Relaxed structures from a DFT study of the aqueous cleavage of the In-P bond of In(OH)2(H2O)-PH2 (a cluster model of InP) by OH⁻; 2 further explicit waters, hydrolysis

They can include metastable forms and fragments. Learned potentials proposed many of the starting structures.

The reactants' complex (11 H, 1 In, 6 O and 1 P atoms, charge -1, singlet), relaxed in B3LYP-D4 in a continuum of water:
19
pbc="F F F"
O -1.753 -0.328 -0.541
In -0.096 -1.353 0.285
O 1.323 -1.005 -1.232
O -1.184 2.269 -0.823
P -0.57 -3.679 1.142
O 1.097 1.479 -2.29
O 0.718 0.005 1.685
O 0.257 2.593 1.549
H -2.551 -0.518 -0.026
H 1.244 -1.687 -1.917
H -0.706 2.484 0.01
H -1.456 1.314 -0.701
H -0.774 -4.21 -0.162
H 0.805 -4.042 1.182
H 1.189 0.557 -1.927
H 0.3 1.829 -1.833
H 0.588 -0.326 2.586
H 0.454 1.608 1.623
H 1.116 3.011 1.388

The products' complex (11 H, 1 In, 6 O and 1 P atoms, charge -1, singlet), relaxed in B3LYP-D4 in a continuum of water:
19
pbc="F F F"
O -2.009 3.421 -0.152
In -1.209 1.513 0.01
O -1.019 1.119 2.051
O -2.469 0.077 -0.785
P -0.212 -2.58 -1.19
O 0.643 1.376 -0.958
O 2.397 -0.286 0.13
O 0.745 -0.937 2.313
H -2.045 3.675 -1.086
H -0.675 1.902 2.507
H -1.944 -0.732 -0.925
H 1.033 2.259 -1.043
H -0.397 -3.803 -1.887
H 0.467 -3.159 -0.088
H 1.749 0.341 -0.311
H 2.521 -1.007 -0.505
H 1.36 -0.781 1.563
H 0.097 -0.187 2.246
H 0.966 -2.211 -1.89

An intermediate (11 H, 1 In, 6 O and 1 P atoms, charge -1, singlet), relaxed in B3LYP-D4 in a continuum of water:
19
pbc="F F F"
O -2.882 0.773 -1.544
In -1.251 -0.305 -0.73
O -1.897 -2.115 -1.546
O 0.347 0.717 -1.651
P 1.064 -1.795 0.373
O -1.563 0.02 1.324
O 0.652 1.144 2.405
O 1.955 1.958 0.044
H -2.794 1.709 -1.314
H -1.271 -2.828 -1.35
H -0.019 1.351 -2.287
H 1.364 1.489 -0.621
H 1.583 -2.901 -0.34
H 0.969 -2.414 1.64
H -2.337 0.595 1.427
H -0.177 0.743 2.028
H 2.282 -1.111 0.578
H 1.153 1.439 1.613
H 2.821 1.534 -0.048

An intermediate (11 H, 1 In, 6 O and 1 P atoms, charge -1, singlet), relaxed in B3LYP-D4 in a continuum of water:
19
pbc="F F F"
O -2.044 -0.093 -0.182
In -0.833 -0.036 1.489
O -0.06 1.874 1.545
O -1.589 -0.857 3.214
P 1.877 -1.277 -1.656
O -0.734 0.664 -2.414
O 0.943 -1.274 1.25
O 0.307 2.868 -0.977
H -2.495 -0.949 -0.24
H 0.721 1.902 2.119
H -1.244 0.341 -1.622
H -2.556 -0.79 3.2
H 3.261 -0.955 -1.547
H 2.103 -2.66 -1.913
H 0.065 0.093 -2.425
H 0.801 -2.198 1.521
H 1.312 -1.314 0.235
H 0.207 2.523 -0.055
H -0.041 2.141 -1.54

An intermediate (11 H, 1 In, 6 O and 1 P atoms, charge -1, singlet), relaxed in B3LYP-D4 in a continuum of water:
19
pbc="F F F"
O -1.937 0.887 0.903
In -0.566 -0.641 0.627
O 0.409 0.042 2.632
O -1.411 -1.3 -1.4
P -0.377 0.886 -3.421
O -0.862 -2.475 1.535
O 1.249 -0.226 -0.319
O 2.521 1.232 1.46
H 0.699 -0.711 3.173
H 1.238 0.537 2.386
H -2.383 -1.281 -1.432
H -1.096 -0.601 -2.099
H 1.032 0.719 -3.247
H -0.442 1.979 -2.504
H 1.041 0.087 -1.218
H -1.191 -3.105 0.875
H 2.378 2.18 1.315
H 2.113 0.773 0.664
H -2.416 1.018 0.07
